Task: estimate the LAK on r2SCAN geometries result for an In atom (bonded to 6 O at 2.11 to 2.32 Å) (the higher in coupling of 2 such) in InGaZnO4 (amorphous, low density, 5.53 g/cm³) (defect-free, quenched sample 5) (remark: such values missed their lab check, which had only other elements; a learned potential made the glass; the sign means little, as η is near 1).
Answer: quadrupole coupling C_Q of ¹¹⁵In 137 MHz